## Cu3Ga2Sc [No. 164]
DFT (r2SCAN) results
mean interband contribution to Im ε between 800 and 2500 nm: 44.8
mean absorption cross section per unit volume of a small sphere in water at wavelengths from 700 to 1350 nm: 3.9 μm² per μm³
mean absorption cross section per unit volume of a small sphere in water at wavelengths from 400 to 700 nm: 23.2 μm² per μm³

## InSb5Sn4 [No. 160]
r²SCAN+rVV10 results
mean interband contribution to Im ε between 800 and 2500 nm: 105.7
mean absorption cross section per unit volume of a small sphere in water at wavelengths from 700 to 1350 nm: 1.4 μm² per μm³
mean absorption cross section per unit volume of a small sphere in water at wavelengths from 400 to 700 nm: 6.0 μm² per μm³

## YSiF [P4/nmm]
DFT (r2SCAN) results
mean interband contribution to Im ε between 800 and 2500 nm: 20.2
mean absorption cross section per unit volume of a small sphere in water at wavelengths from 700 to 1350 nm: 5.1 μm² per μm³
mean absorption cross section per unit volume of a small sphere in water at wavelengths from 400 to 700 nm: 24.2 μm² per μm³

## CdIn [No. 63]
DFT (r2SCAN) results
mean interband contribution to Im ε between 800 and 2500 nm: 64.1
mean absorption cross section per unit volume of a small sphere in water at wavelengths from 700 to 1350 nm: 1.5 μm² per μm³
mean absorption cross section per unit volume of a small sphere in water at wavelengths from 400 to 700 nm: 5.0 μm² per μm³

## MnV [No. 221]
DFT (r2SCAN) results
mean interband contribution to Im ε between 800 and 2500 nm: 24.2
mean absorption cross section per unit volume of a small sphere in water at wavelengths from 700 to 1350 nm: 5.7 μm² per μm³
mean absorption cross section per unit volume of a small sphere in water at wavelengths from 400 to 700 nm: 9.5 μm² per μm³

## Al14SiTa2Zn3 [No. 123]
DFT (r2SCAN) results
mean interband contribution to Im ε between 800 and 2500 nm: 89.9
mean absorption cross section per unit volume of a small sphere in water at wavelengths from 700 to 1350 nm: 1.8 μm² per μm³
mean absorption cross section per unit volume of a small sphere in water at wavelengths from 400 to 700 nm: 7.1 μm² per μm³

## Bi7Te [No. 164]
r²SCAN+rVV10 results
mean interband contribution to Im ε between 800 and 2500 nm: 55.6
mean absorption cross section per unit volume of a small sphere in water at wavelengths from 700 to 1350 nm: 2.2 μm² per μm³
mean absorption cross section per unit volume of a small sphere in water at wavelengths from 400 to 700 nm: 7.1 μm² per μm³

## AgIn4Zn [No. 97]
DFT (r2SCAN) results
mean interband contribution to Im ε between 800 and 2500 nm: 73.4
mean absorption cross section per unit volume of a small sphere in water at wavelengths from 700 to 1350 nm: 1.4 μm² per μm³
mean absorption cross section per unit volume of a small sphere in water at wavelengths from 400 to 700 nm: 5.2 μm² per μm³

## Mg2Na2Zn15 [No. 166]
DFT (r2SCAN) results
mean interband contribution to Im ε between 800 and 2500 nm: 71.0
mean absorption cross section per unit volume of a small sphere in water at wavelengths from 700 to 1350 nm: 2.3 μm² per μm³
mean absorption cross section per unit volume of a small sphere in water at wavelengths from 400 to 700 nm: 8.8 μm² per μm³

## FLaSn [No. 129]
DFT (r2SCAN) results
mean interband contribution to Im ε between 800 and 2500 nm: 11.5
mean absorption cross section per unit volume of a small sphere in water at wavelengths from 700 to 1350 nm: 8.7 μm² per μm³
mean absorption cross section per unit volume of a small sphere in water at wavelengths from 400 to 700 nm: 24.4 μm² per μm³

## Ag5In12Sn [No. 97]
DFT (r2SCAN) results
mean interband contribution to Im ε between 800 and 2500 nm: 77.5
mean absorption cross section per unit volume of a small sphere in water at wavelengths from 700 to 1350 nm: 1.6 μm² per μm³
mean absorption cross section per unit volume of a small sphere in water at wavelengths from 400 to 700 nm: 6.9 μm² per μm³

## Re2TaV [No. 225]
DFT (r2SCAN) results
mean interband contribution to Im ε between 800 and 2500 nm: 68.9
mean absorption cross section per unit volume of a small sphere in water at wavelengths from 700 to 1350 nm: 3.5 μm² per μm³
mean absorption cross section per unit volume of a small sphere in water at wavelengths from 400 to 700 nm: 10.1 μm² per μm³